Within r²SCAN, Cd$_{2}$SrAs$_{2}$ (P-3m1) is found to have a density of 5.94 g/cm³, an energy above competing phases of -92 meV/atom and a cohesive energy of 2.72 eV/atom.
Cd$_{3}$Hg$_{8}$CuTe$_{12}$ (P1) was studied in r2SCAN+rVV10, where its density equals 7.28 g/cm³, its energy above competing phases equals 13 meV/atom, its cohesive energy equals 2.07 eV/atom and its states at Fermi level equals 0.21 per eV per atom.
Within r²SCAN, Zr$_{3}$ON (C2/m) is found to have a density of 6.98 g/cm³, a cohesive energy of 6.81 eV/atom and a states at Fermi level of 0.428 per eV per atom.
Ga$_{2}$CoO$_{4}$ (P4$_{1}$22) was studied in r²SCAN, where its density equals 6.10 g/cm³, its energy above competing phases equals 12 meV/atom and its cohesive energy equals 4.94 eV/atom.
GaMnCo$_{2}$ (P4/mmm) was studied in r²SCAN, where its density equals 8.52 g/cm³, its energy above competing phases equals 32 meV/atom, its cohesive energy equals 4.07 eV/atom and its states at Fermi level equals 0.44 per eV per atom.
Within HSE06, Tb3NS3 (Pnma) is found to have a density of 6.57 g/cm³ and an energy above competing phases of 7 meV/atom.
Within r²SCAN, OsMnSc (Cmcm) is found to have a density of 9.92 g/cm³, a cohesive energy of 5.50 eV/atom and a states at Fermi level of 0.70 per eV per atom.
Experiment gives MoSi2 (I4/mmm) a density of 6.24 g/cm³ (tetragonal, theoretical density). α-MoSi2 (I4/mmm) was studied in r2SCAN+rVV10, where its density equals 6.33 g/cm³, its energy above competing phases equals -158 meV/atom, its cohesive energy equals 5.71 eV/atom and its states at Fermi level equals 0.07 per eV per atom.